Simulation summary

| Compound | Space group | Functional | Result |
|---|---|---|---|
| orthorhombic RbCdBrCl2 | Cmmm, orthorhombic | hybrid DFT (HSE06) | calculated smallest direct band-gap energy Eg,dir 2.98 eV |
| rhombohedral CoFe3O6 | R32, rhombohedral | r2SCAN+U | volume per atom 9.9 A^3/atom |